Simulation summary

According to DFT-PBEsol, Co replacing Si at the coherent interface between C54-TiSi2(001) and O-terminated α-quartz SiO2(0001) (0.59 nm² per solute atom, 1:1 coincidence of surface unit cells, 0.1° in-plane rotation, strain in SiO2 of -2.9% and -3.4%, a-axis shortest and c-axis longest) (remark: not checked against measurements; an idealized interface, with no sites tried inside the SiO2) has a solute segregation energy to the energetically preferred site from a substitutional site in bulk TiSi2 (negative if bound) of -1.83 eV.
At the transition-state theory on r2SCAN+rVV10 level, the reaction Zn(CH3)2(g) → ZnCH3* + CH3* (dissociative adsorption; ZnCH3 goes to the As atom and CH3 to the Ga atom) at two bonded surface atoms (bare Ga and bare As) on clean GaAs(111)A-(2×2) surface (surface cell area 1.66 nm²) (remark: this method missed its lab check on barriers; a lower path may exist) shows a decadic logarithm of the rate per available site in 1/s, from the gas phase over the barrier, at 1 Torr and 400 °C of 3.6, a decadic logarithm of the rate per available site in 1/s, from the gas phase over the barrier, at 1 Torr and 550 °C of 3.3, a decadic logarithm of the rate per available site in 1/s, from the gas phase over the barrier, at 1 Torr and 700 °C of 3.1, a log k (base 10, s⁻¹) referenced to the adsorbed state, T = 400 °C of 11.2, a log k (base 10, s⁻¹) referenced to the adsorbed state, T = 550 °C of 11.4 and a log k (base 10, s⁻¹) referenced to the adsorbed state, T = 700 °C of 11.5.
According to DFT-r2SCAN, an In atom (bonded to 6 O; 2.85 Å from the defect) at an O vacancy holding two H (charge +2; as one H on metal and a hydroxyl; the missing O was bonded to 3 In and 1 Ga; nearest metals In at 2.1 Å, In at 2.2 Å, Ga at 2.4 Å, In at 2.4 Å and Ga at 3.7 Å) in amorphous mixed oxide of indium, gallium and zinc in the atomic proportions 3:2:1 (remark: not checked against measurements; a learned potential made the glass; without the cell's charged background, about 0.2 eV higher per unit of positive charge; with the core hole its sign may differ) has an In 1s BE shift (initial state only) vs. mean In BE of the defect-free film of -0.29 eV and an In 1s binding energy shift without final-state effects, relative to the same atom in the absence of the defect of 0.12 eV.
At the rev-vdW-DF2 level, the reaction AlH(CH3)2I* + Cu* → AlH(CH3)I* + Cu(CH3)* on Al/Cu-terminated θ-CuAl2(101) (remark: this method missed its lab check; a bond is so stretched that an adsorbate may be little more than its pieces; the barrier may be far too high, as the path may not begin at the reactant's lowest pose; only an estimate, as no saddle converged; further bonds break past the saddle) shows an E_a relative to separately adsorbed reactants of 0.99 eV.
At the r2SCAN molecular dynamics level, a recoiling Al atom in AlF3 (α-AlF3 structure, bonded to 6 F, 176-atom cell at 0 K, kicked about 3° off [11-20], 38° from pointing at a bonded neighbour, on a line that passes 0.2 Å from the Al atom 4.8 Å ahead, one trajectory after a recoil of 61.6 eV) shows a PKA kinetic energy at t = 3.22 fs of 55.37 eV, a PKA kinetic energy at t = 4.87 fs of 48.79 eV, a PKA kinetic energy at t = 7.2 fs of 44.41 eV, a PKA kinetic energy at t = 10.96 fs of 41.00 eV, a PKA kinetic energy at t = 16.43 fs of 10.15 eV and a PKA kinetic energy at t = 24.02 fs of 5.00 eV.
At the RPBE//rev-vdW-DF2 level, SiH3Cl adsorbed on Si-terminated tetragonal MoSi2(112) precovered with 4.0 N(CH3)2 per nm² (1.24 nm² cell) (remark: the same calculation in rev-vdW-DF2 missed its lab check on clean surfaces) shows a surface binding energy of the adsorbate, E_b (negative if bound) of 0.21 eV and a ΔΔE_ads vs. clean surface (positive = weaker binding) of 0.07 eV.
According to DFT-r2SCAN, an O atom (neighbours Ga at 1.83 Å (which has 4 O), Ga at 1.93 Å (5 O), Ga at 1.97 Å (4 O); 3.03 Å from the defect) at an O vacancy (charge 0; the missing O was bonded to 3 Ga; nearest metals Ga at 1.4 Å, Ga at 1.7 Å, Ga at 2.3 Å, Ga at 3.3 Å and Ga at 3.4 Å) in amorphous Ga2O3 (remark: such values missed their lab check; a learned potential made the glass; includes a lasting rearrangement of the glass) has a ¹⁷O quadrupolar coupling constant C_Q of 5.62 MHz and an asymmetry η_Q of the quadrupole coupling tensor of 0.32.
At the r2SCAN+rVV10 level, the band of the C-H stretch of CH3 bonded to N (mixed with the antisymmetric C-H stretch of CH3 bonded to N; the 2nd highest in wavenumber of 3 such; one mode per cell) at the reacting site after the step O-H* + Hf(NMe2)4 → O-Hf(NMe2)3* + HNMe2 on AlN(10-10) surface with each top-layer Al capped by one OH and each top-layer N by one H (0.9 nm² supercell) (remark: the product may have lower forms) shows a bond length averaged over the stretching bonds of 1.102 angstrom.
According to r2SCAN+rVV10, the band of the O-H stretch of weakly hydrogen-bonded OH bonded to Si (one mode per cell) at the reacting site before the step O-H* + (O)2MoCl3* → (O)3MoCl2* + HCl (earlier: MoCl5 binds at O-H and loses Cl as HCl, then the grafted group loses Cl as HCl to another O-H) on amorphous SiO2 with 4.1 OH per nm² (1.5 nm² cell) (remark: one small patch, and a learned potential made the glass) has a bond length averaged over the stretching bonds of 0.964 angstrom and a hydrogen-bonding distance r(H···Cl) of 2.78 angstrom.
According to RPBE//rev-vdW-DF2, CH2CHCHCH2 adsorbed on Hf/N-terminated HfN(100) (remark: the same calculation in rev-vdW-DF2 missed its lab check on binding energies) has a harmonic Gibbs free energy of adsorption at 10 Pa and 200 °C of -0.14 eV, a harmonic Gibbs free energy of adsorption at 10 Pa and 300 °C of 0.14 eV and a harmonic Gibbs free energy of adsorption at 10 Pa and 400 °C of 0.41 eV.
According to harmonic transition-state theory on optB88-vdW//rev-vdW-DF2, the reaction Rh(CH2CHCH2)(CO)2* → Rh(CH2CHCH2)(CO)* + CO* on Rh(111) precovered with 2.0 CH2CHCH2 per nm² (1.01 nm² cell) (remark: the same calculation in rev-vdW-DF2 missed its lab check on clean surfaces' barriers; no saddle, as the path falls straight to the products; may be too fast, as any rise to the separated fragments isn't counted) has a log10(k_f/s⁻¹) at 200 °C of 13.0, a log10(k_f/s⁻¹) at 300 °C of 12.9, a log10(k_f/s⁻¹) at 400 °C of 12.8 and a common logarithm of the reaction probability per surface collision from the gas phase at 300 °C, layer blocking not included of 0.0.
According to r2SCAN+rVV10 on r2SCAN geometries, interstitial Rh in Si-rich a-SiN:H (13 at.% H) (in the 0 charge state, mean over the most stable site of each cell) (remark: not checked against measurements; the glass is a bond-switching model) has a solution energy with respect to elemental bulk Rh of 0.53 eV and a solution energy relative to an isolated Rh atom of -5.25 eV.
According to binary-encounter-Bethe (BEB) theory on G0W0 levels//ωB97X-D3(BJ), gaseous SeHI (name: hydridoiodoselenium) (remark: this method missed its lab check) has a peak value of the total electron ionisation cross-section Q_ion of 10.6 Å².
According to HISS, near-interfacial oxygen vacancy in the SiO2/Ge(001) system (0.5 Å into the amorphous SiO2 from interface 1, total charge 0, reaction: Si-Ge + H2O → Si-OH + H-Ge) (remark: one path at one site in one model; may include a change elsewhere in the stack; not checked against measurements) has an energy of the final state relative to the initial state of -0.57 eV.
At the transition-state theory on HSE06-D3(BJ)//r2SCAN+rVV10 level, the etch step (*Si)2(*SiH)Si• + COF2(g) → (*Si)2(*SiH)SiF + COF(g) (the dangling bond taking F from COF2) on H/Si(100)-(2×1) with H-Si-Si-H dimers (1.18 nm² supercell) (remark: this method missed its lab check on barriers; semilocal DFT tends to lower or remove radicals' barriers) shows a log base 10 of the number of barrier crossings per second per open site from the gas at 25 °C and 1 Torr of -16.6, a log base 10 of the number of barrier crossings per second per open site from the gas at 250 °C and 1 Torr of -8.3, a log base 10 of the number of barrier crossings per second per open site from the gas at 600 °C and 1 Torr of -3.6, a decadic logarithm of the barrier-crossing rate constant in s⁻¹ from the adsorbed state at 25 °C of -9.3 and a decadic logarithm of the barrier-crossing rate constant in s⁻¹ from the adsorbed state at 250 °C of 0.2.
According to DFT-r2SCAN, fcc Cu Σ9 (114)[1-10] symmetrical tilt grain boundary with F impurity (Γ = 1/1.08 atoms/nm²) (remark: only its sign was checked against measurements) has a ΔW_sep per solute atom (Rice-Wang), solute at the most stable site of either fracture surface, negative for embrittlement of -2.19 eV and an areal change in separation energy caused by the solute, for the most favorable site on either fracture surface of -0.32 J/m².
At the RPBE//rev-vdW-DF2 level, the reaction O2* → 2 O* on Ru(10-15) precovered with 2.2 tmm per nm² (1.35 nm² cell, tmm: trimethylenemethane) (remark: not checked against measurements; the layer rearranges into a lower form than its reference; an adsorbed state may be short-lived; it may split as it lands; the search may have missed a lower arrangement of the layer) shows an energy of reaction with all species adsorbed separately of -3.42 eV.
At the DFT-PBEsol level, the band of the Si-N stretch of NH2 bonded to Si (mixed with the motion of the slab's own bonds; the higher in wavenumber of 2 such; 2 modes per cell) at the reacting site after the step Ru(chd)(CO)3 → Ru(chd)(CO)2* + CO (chd = 1,3-cyclohexadiene) on β-Si3N4(0001) with 6.0 NH2 and 6.0 NH per nm² (1.5 nm² cell) (remark: such values missed their lab check in r2SCAN+rVV10; the product may have lower forms) shows a harmonic band position averaged over modes with intensities as weights of 854 cm^-1.
At the DFT-HSE06 level, a Si atom (bonded to 1 H at 1.48 Å and 3 O at 1.62 to 1.64 Å; bonded to the added H; 0.8 Å into the amorphous SiO2 from the interface) at an O vacancy with added H (charge +1; 0.1 Å into the amorphous SiO2 from the interface) in a stack of a-SiO2/a-InGaZnO4 stack (model 2) (remark: one small model of the interface; includes a wider rearrangement of the stack) shows a ground-state IAO charge of Si of 1.56 e.
At the LC-ωPBE-D3(BJ)/SMD//B3LYP-D4 level, the aqueous cleavage of the Si-O bond of Si(OH)2F-OH by HF2⁻ with NH4⁺ (associative route in 1 M pre-associated etchant with 3 extra explicit solvent waters) (remark: this method missed its lab check; in ωB97M-V/SMD it lies below a neighboring minimum, so is no barrier from that side) shows a G(TS2) − G(separated reactants) for H transfer at 25 °C of 14.9 kJ mol⁻¹.
According to RPBE//rev-vdW-DF2, the reaction Al(CH3)3* → Al(CH3)2* + CH3* on Al/Rh-terminated RhAl(110) precovered with 7.9 CH3 per nm² (1.01 nm² cell) (remark: an adsorbed state may be short-lived; the barrier may be too high, as the path starts above the reactants' lowest state; the reactant is unbound in this method, so this means little) has an activation energy (E_a) relative to the adsorbed reactant state of 3.01 eV.
At the LAK on r2SCAN geometries level, a Ga atom (bonded to 5 O; 2.76 Å from the defect) at an O vacancy with one H 2.7 Å away (charge -1; as H on metal; the missing O was bonded to 1 In and 2 Ga; the metals nearest to the vacant site are Ga at 0.8 Å, In at 2.3 Å, Ga at 2.8 Å, Ga at 3.2 Å and Ga at 3.5 Å) in amorphous indium gallium oxide with an atomic In:Ga ratio of 1:2 (remark: such values missed their lab check; a learned potential made the glass; metals trap two of the electrons, and in HSE06 such forms are almost never as stable as charge +1) shows a ⁷¹Ga QCC (C_Q) of -24.1 MHz.
According to PBEsol on HSE06 geometries, Ag on Zn's site next to N on O's site in wurtzite ZnO (space group P63mc) (charge +3, spin 1/2, about Cs symmetry, nucleus: Zn with 4 O at 1.91 to 2.00 Å, 4.39 Å from the atom with the most spin, mean of 2 alike) (remark: the isotropic part lacks core polarization) has an a_iso(⁶⁷Zn) of 0.45 MHz and an axial hyperfine parameter b(⁶⁷Zn) (where A∥ = a + 2b) of 0.07 MHz.
According to LAK on r2SCAN geometries, an O atom (bonded to 1 Ga and 2 Zn; to 1 Ga and 3 Zn without the defect; 3.58 Å from the defect) at an O vacancy holding one H (charge -1; as H on metal; the missing O was bonded to 3 Ga; nearest metals Ga at 1.5 Å, Ga at 1.9 Å, Ga at 2.0 Å, Zn at 2.5 Å and Zn at 3.4 Å) in amorphous Ga-Zn oxide (Ga:Zn = 1:2) (remark: such values missed their lab check; a learned potential made the glass; it may ionize in a larger cell; metals trap two of the electrons, and in HSE06 such forms are almost never as stable as charge +1) has a ¹⁷O quadrupolar coupling constant C_Q of 3.84 MHz.
At the LAK on r2SCAN geometries level, an O atom (bonded to 3 In and 1 Zn; 3.65 Å from the defect) at an O vacancy holding two H (charge +2; as one H on metal and a hydroxyl; the missing O was bonded to 1 In and 2 Zn; nearest metals Zn at 1.7 Å, In at 2.1 Å, Zn at 2.5 Å, In at 3.4 Å and In at 3.5 Å) in amorphous indium zinc oxide with an atomic In:Zn ratio of 2:1 (remark: such values missed their lab check; a learned potential made the glass) shows a ¹⁷O quadrupolar coupling constant C_Q of 0.96 MHz.
According to LAK ΔSCF on r2SCAN geometries, a Ga atom (neighbours O at 1.87, 1.88 and 1.93 Å; H at 1.53 Å; nearest metal Ga at 3.02 Å; 1.53 Å from the defect) at an O vacancy with one H 3.0 Å away (charge -1; as H on metal; the missing O was bonded to 2 Ga and 1 Zn; the metals nearest to the vacant site are Zn at 1.8 Å, In at 2.0 Å, In at 2.5 Å, Ga at 3.3 Å and Ga at 3.5 Å) in amorphous mixed oxide of indium, gallium and zinc in the atomic proportions 2:3:1 (remark: not checked against measurements; a learned potential made the glass; metals trap two of the electrons, and in HSE06 such forms are almost never as stable as charge +1; includes a lasting rearrangement of the glass; without the cell's charged background, about 0.2 eV higher per unit of positive charge) has a Ga 2p core-level shift (CLS) from the mean Ga binding energy in the pristine film of 0.14 eV.
At the ωB97X-D3(BJ) level, the reactant complex of the gas-phase ligand exchange TaH3Cp2 + Zn(C2H5)2 → TaH2(C2H5)Cp2 + ZnH(C2H5) (multiplicity = 1) shows a molar entropy at 298 K and 1 bar referenced to the isolated reactants of -191.3 J/(mol K), a length of the additional Ta-Zn bond between the two reactants of 3.09 angstrom, a Ta-Zn Mayer bond order (extra bond between the reactants) of 0.23, a length of the additional H-Zn bond between the two reactants of 1.94 angstrom, a H-Zn Mayer bond order (extra bond between the reactants) of 0.22 and a Hirshfeld partial charge summed over the first reactant's atoms of 0.28 e.
At the HSE06-D3(BJ)//r2SCAN+rVV10 level, the etch step HCl(g) → Cl (on 1 Zr) + H (on 1 O) (HCl splitting its H-Cl bond, starting over Zr and O) on hydroxylated monoclinic ZrO2(001) with 7.5 bridging OH per nm² (1.07 nm² supercell) (remark: not checked against measurements) shows a ΔE_rxn from isolated reactants to product of -1.57 eV.
At the transition-state theory on PBEsol with r2SCAN+rVV10's prefactor level, a single Co adatom at a B step (with a triangular microfacet) of Os(0001) (remark: the same calculation in r2SCAN+rVV10 missed its lab check on barriers) shows a rate constant k(25 °C) per path for terrace hops of 490000 s⁻¹, a rate constant k(100 °C) per path for terrace hops of 1.1e+07 s⁻¹, a rate constant k(250 °C) per path for terrace hops of 4.1e+08 s⁻¹ and a rate constant k(400 °C) per path for terrace hops of 3e+09 s⁻¹.
At the DFT (LDA) level, an α-In2Se3-type single layer of AlGaSeTe2 whose five atomic planes run Te, Al, Se, Ga, Te from the bottom up (vs. polar structure (tetrahedral metal below), AbCaB phase with octahedral metals and centred middle anion, lattice relaxed separately) (remark: not checked against measurements; the gap closes away from the polar form, so it's sensitive to the k-mesh; the polar form is unstable) shows a relative energy with respect to the polar structure of 88.48 meV per 5-atom cell.
At the DFT-HSE06 level, a Mn(i) center in HfSiO4 (space group I4_1/amd, tetragonal) (ground-state configuration along the migration path) (remark: not checked against measurements) shows an Ω_rel for q = +3 with E_F at the valence-band maximum of 11.6 Å3 and a trace of the relaxation volume tensor for q = +3, E_F at the CBM of 23.5 Å3.
According to DFT-r2SCAN, an O atom (bonded to 1 In, 1 Ga and 1 Zn; 3.75 Å from the defect) at an O vacancy (charge 0; the missing O was bonded to 2 In, 1 Ga and 1 Zn; nearest metals Zn at 1.7 Å, Ga at 1.7 Å, In at 2.4 Å, In at 2.4 Å and Ga at 3.3 Å) in amorphous mixed oxide of indium, gallium and zinc in the atomic proportions 4:1:1 (remark: not checked against measurements; a learned potential made the glass; with the core hole its sign may differ) has an O 1s BE shift (initial state only) vs. mean O BE of the defect-free film of -0.22 eV and an O 1s binding energy shift without final-state effects, relative to the same atom in the absence of the defect of -0.03 eV.